{"compound": "CH/W(110) adsorption system", "method": "rev-vdW-DF2", "shortest C–W bond length between adsorbate and surface [Å]": 2.08, "C-H bond length of the adsorbed species [Å]": 1.10}
{"compound": "copper", "space_group": "Fm-3m", "system": "N adatom on the (100) surface, unreconstructed, with the step along [011], on the vicinal (9 -1 1) surface with terraces 11.4 Å wide, one N per 7.6 Å of step, with N at the step, bonded to 2 Cu of the terrace, 2 Cu of the step's foot and 1 Cu beneath the surface", "method": "PBEsol", "Δz above the unrelaxed step-edge atoms [Å]": -1.38, "lateral offset from the unrelaxed step edge toward the lower terrace [Å]": 2.62, "closest N-Cu contact [Å]": 1.87}
{"compound": "the gas-phase reaction MoF5 + SiH4 → MoHF4 + SiH3F", "method": "ωB97M(2)//PBE0-D3(BJ)", "remark": "not checked against measurements", "enthalpy of activation, ΔH‡, at T = 298 K for a single step, with separated reactants as the zero of enthalpy [kJ mol⁻¹]": 48.3}
{"compound": "bare Ru(0001)", "system": "reaction RuO4 → RuO3* + O* at a full inhibitor layer of methanesulfonic acid (bound by MeSO3H → CH3SO3* + ½ H2; 5.7 per nm²), less one molecule per cell,, 1.57 nm² cell", "method": "rev-vdW-DF2//r²SCAN+rVV10", "remark": "not checked against measurements; from a constrained structure, not a true saddle; the inhibitors move aside, over an unknown barrier", "energy of the transition state with respect to the separated reactants [eV]": -1.83, "transition-state energy difference between the inhibited and uninhibited surfaces (inhibited − uninhibited, each at its best site) [eV]": 2.70}
{"compound": "wurtzite Al0.67Sc0.33N with Ga on 16.7% of the cation sites", "system": "(0001) film at +1% biaxial strain, one quasi-random Al24Sc16Ga8N48 cell", "method": "r²SCAN+rVV10", "effective coordination number of aluminum": 4.0, "mean Al bond length [Å]": 1.912, "effective coordination number of scandium": 4.0, "mean Sc bond length [Å]": 2.085, "effective coordination number of gallium": 4.0, "mean Ga bond length [Å]": 1.971}
{"compound": "reaction Co(acac)* → Co(CH3C(O)CHC(CH2)O)* + H* on Co(0001)", "system": "acac: acetylacetonate", "method": "rev-vdW-DF2", "remark": "this method missed its lab check", "energy barrier for the surface reaction from the adsorbed initial state [eV]": 0.44}
{"compound": "the Σ9 (771)/(-5-57)[1-10] asymmetric tilt grain boundary in fcc Ag", "method": "r2SCAN", "remark": "a lower structure may exist", "minimum Ag–Ag separation [Å]": 2.66}
{"compound": "clean germanium-terminated silicon (001) surface, 2×1", "system": "reaction Sb (second layer) + Ge (top layer) → Sb (top layer) + Ge (second layer) (direct exchange between the top two layers; the two bonded atoms swap places directly, with no adatom or vacancy to help), 2.36 nm² simulation cell", "method": "r²SCAN+rVV10", "ZPE correction to the barrier [eV]": -0.03, "zero-point energy correction to the reaction energy [eV]": 0.01}
{"compound": "reaction of SiF3-OH with H3PO4 in water that breaks the Si-O bond", "system": "extra explicit waters: 3, etchant: 1 M, mechanism: associative", "method": "r²SCAN-D4/SMD//B3LYP-D4", "remark": "this method missed its lab check", "Gibbs energy change ΔG for forming the prereaction complex from the separated reactants at 25 °C [kJ mol⁻¹]": 7.0, "G(first intermediate, adduct) − G(separated reactants) at 25 °C [kJ mol⁻¹]": 4.7, "ΔG(separated reactants → transition state 2) for forming the Si–O bond at 25 °C [kJ mol⁻¹]": 25.0, "free energy of intermediate 2 (an adduct) with respect to the isolated reactants at 25 °C [kJ mol⁻¹]": 14.4, "relative Gibbs energy of intermediate 3 (adduct, 25 °C, separated reactants = 0) [kJ mol⁻¹]": 8.0, "Gibbs free energy change at 25 °C on going from the separated reactants to transition state 4 (breaking of the Si-O bond) [kJ mol⁻¹]": 33.7}
{"compound": "gaseous CoF(OH)", "system": "name: fluoro(hydroxo)cobalt", "method": "ωB97X-D3(BJ)", "net atomic charge of cobalt in the Hirshfeld scheme [e]": 0.60, "net atomic charge of fluorine in the Hirshfeld scheme [e]": -0.34, "Hirshfeld charge on the OH ligand [e]": -0.25, "Hirshfeld atomic spin population of cobalt": 2.75, "Hirshfeld atomic spin population of fluorine": 0.10, "OH ligand Hirshfeld spin population": 0.15}
{"compound": "2H-MoS2 (space group P63/mmc) doped with 2.3×10²¹ cm⁻³ arsenic occupying 6.25% of the sulfur sites", "system": "layered bulk, neutral dopants in a periodic supercell, undoped r2SCAN+rVV10 lattice parameters, without SOC", "method": "TASK on r²SCAN+rVV10 geometries", "remark": "not checked against measurements", "doping-induced valence band edge shift (aligned at the host cores) [eV]": 0.244, "unfolded weight at the valence band edge Ev [%]": 90, "percentage contribution of arsenic to the valence band maximum (VBM) [%]": 7.1, "ΔEC on doping (host-core aligned) [eV]": 0.026, "CBM spectral weight [%]": 89, "As share of the CB edge [%]": 0.6}
{"compound": "amorphous Si3N4 with 4.3 NH2 and 4.3 NH per nm²", "system": "TiCl4 adsorbed on a full inhibitor layer of acetic acid (bound by AcOH + NH2* → C2H3O2* + NH3; 4.3 per nm²), less one molecule per cell,, 1.16 nm² cell", "method": "transition-state theory on rev-vdW-DF2//r²SCAN+rVV10", "remark": "not checked against measurements; one patch of a glass that a learned potential made; the slab has a lower form; with estimated vibrations", "Arrhenius parameter Ea of molecular desorption at 250 °C [eV]": 1.17, "log10 of the first-order rate constant for molecular desorption in s⁻¹ at 150 °C": 3.4, "log10 of the first-order rate constant for molecular desorption in s⁻¹ at 250 °C": 6.1, "log10 of the first-order rate constant for molecular desorption in s⁻¹ at 350 °C": 7.9}
{"compound": "Si (Fd-3m) with Ga on 0.463% of the Si sites (2.3×10²⁰ cm⁻³)", "system": "periodic array of neutral dopants, at the undoped r2SCAN lattice, no spin-orbit coupling", "method": "LAK on r²SCAN geometries", "remark": "not checked against measurements", "v_doped/v_undoped (band velocity at the Fermi surface, supercell folding corrected)": 0.96, "spectral weight retained by the unfolded band at EF [%]": 87, "projection of the band onto Ga atoms at the Fermi surface [%]": 3.8, "projection of the pristine host band onto the atom the dopant replaces, at the Fermi surface [%]": 0.5}
{"compound": "Mo(110) with a terrace Br coverage of 0.9 nm⁻²", "system": "etch step *Mo + *Br → MoBr(g) (the Mo is an adatom, and takes Br from the terrace), in-plane supercell area: 1.12 nm2", "method": "transition-state theory on rev-vdW-DF2//r²SCAN+rVV10", "remark": "not checked against measurements; a higher saddle may lie on the way; a lower path may exist; the products lie above the transition state", "log10(k/s⁻¹) for barrier crossing at 25 °C": 4.3, "log10(k/s⁻¹) for barrier crossing at 250 °C": 7.8, "log10(k/s⁻¹) for barrier crossing at 600 °C": 9.7}
{"compound": "quartz (silica)", "space_group": "P3221", "system": "phosphorus-on-oxygen substitution, most stable configuration of each charge state", "method": "HSE06", "remark": "the spin is unsure; the supercell may bias an open shell's anisotropy; not checked against measurements", "lowest of the three principal elastic dipole components, charge +1, Fermi level pinned to the VBM (positive = lattice dilation) [eV]": -1.8, "middle principal elastic dipole moment at charge +1, Fermi level at VBM (sign convention: positive expands the crystal) [eV]": 2.9, "largest elastic dipole eigenvalue at charge +1, Fermi energy at the valence-band maximum (positive if the lattice expands) [eV]": 11.8}
{"compound": "NiSi", "space_group": "Pnma", "system": "free-standing 2.34 nm thick (010) film, 14 atomic layers, 300 K, current along [100]", "method": "PBEsol on rescaled r²SCAN geometries", "remark": "not checked against measurements", "ballistic electrical conductance per unit width with a rigid -0.2 eV shift of the Fermi level [G₀/nm]": 15.6, "ballistic electrical conductance per unit width with a rigid -0.1 eV shift of the Fermi level [G₀/nm]": 16.3, "ballistic electrical conductance per unit width with a rigid +0.1 eV shift of the Fermi level [G₀/nm]": 17.7, "ballistic electrical conductance per unit width with a rigid +0.2 eV shift of the Fermi level [G₀/nm]": 19.0}
{"compound": "amorphous 1:1:4 indium-gallium-zinc oxide", "system": "Zn atom (bonded to 5 O; to 4 O without the defect; 2.43 Å from the defect) at interstitial H (charge +1; as a hydroxyl; nearest metals Zn at 2.3 Å, Zn at 2.4 Å, Zn at 2.4 Å, Zn at 2.6 Å and Zn at 2.7 Å)", "method": "r2SCAN", "remark": "such values missed their lab check; a learned potential made the glass; includes a lasting rearrangement of the glass", "⁶⁷Zn quadrupolar coupling constant C_Q [MHz]": -12.4, "EFG asymmetry parameter η": 0.85}
{"compound": "yttrium interstitial in amorphous SiO2", "system": "averaged over the lowest-energy site in each cell", "method": "HSE06 on r²SCAN geometries", "remark": "not checked against measurements; a learned potential made the glass", "transition level (+1/+3) above Ev [eV]": 3.02, "donor level (0/+1) above Ev [eV]": 5.59}
{"compound": "polar o-ZrO2 co-doped on the cation sublattice with Y (12.5%) and Nb (12.5%)", "system": "zero stress, single Zr24Y4Nb4O64 SQS, single domain, axis 1 ∥ long axis, axis 3 ∥ P (fluorite reference)", "method": "r²SCAN+rVV10", "remark": "not checked against measurements", "33 component of the piezoelectric strain tensor d [pm/V]": -3.6, "31 component of the piezoelectric strain tensor d [pm/V]": -5.1, "32 component of the piezoelectric strain tensor d [pm/V]": -3.3, "15 component of the piezoelectric strain tensor d [pm/V]": -4.1, "24 component of the piezoelectric strain tensor d [pm/V]": 10.3, "d33,f (clamped film, along c) [pm/V]": -5.99}
{"compound": "B-substituted wurtzite Al0.67Sc0.33N (16.7% cation-site substitution)", "system": "(0001) film, εxx = εyy = +1%, single SQS cell (Al24Sc16B8N48), lowest unconstrained switching pathway found, 48 f.u. switched", "method": "r2SCAN", "remark": "not checked against measurements", "polarisation switching barrier [meV per formula unit]": 75.7}
{"compound": "Cl adatom on Si-terminated CoSi2(111)", "method": "rev-vdW-DF2", "remark": "this method missed its lab check", "adsorption energy E_ads (negative = bound) [eV]": -3.22, "formation energy referenced to gas-phase HCl and H2 [eV]": -0.94}
{"compound": "gaseous CH3NHCH2CH2N(CH3)CH3", "system": "at 10 Pa with 100 Pa N2 as the bath gas", "method": "unimolecular rate theory on r²SCAN-D4//PBE0-D3(BJ)", "remark": "the same calculation in ωB97M-V missed its lab check on main-group rates", "common logarithm of the upper bound to the total one-step unimolecular thermal decomposition rate in s⁻¹ at 100 °C": -16.6, "common logarithm of the upper bound to the total one-step unimolecular thermal decomposition rate in s⁻¹ at 200 °C": -8.7, "common logarithm of the upper bound to the total one-step unimolecular thermal decomposition rate in s⁻¹ at 300 °C": -3.5, "common logarithm of the upper bound to the total one-step unimolecular thermal decomposition rate in s⁻¹ at 400 °C": 0.1, "T at which k_uni,max = 0.01 s⁻¹ (upper bound, all one-step unimolecular decomposition channels) [°C]": 340}
{"compound": "an O vacancy in amorphous In-Ga-Zn oxide (In:Ga:Zn = 1:3:6)", "system": "154-atom sample no. 8", "method": "HISS", "remark": "a learned potential made the glass; not checked against measurements", "minimax barrier for long-range diffusion starting at the lowest-energy site, charge state +2 [eV]": 1.06}
{"compound": "the reaction SiN* → N* + Si* on Si-terminated NiSi2(111)", "method": "r²SCAN+rVV10//rev-vdW-DF2", "remark": "the same calculation in rev-vdW-DF2 missed its lab check; the surface itself rearranges", "energy barrier for the surface reaction from the adsorbed initial state [eV]": 1.31}